DFT results

formula; symmetry; method; result
Ba3NiRu2Ir3As6; F222; r²SCAN; maximum distance from Ir to its first-shell neighbors 2.443 Å
CaRhN; P42/mmc; SevenNet-l3i5 (machine-learned potential); average volume per atom 16 Å^3/atom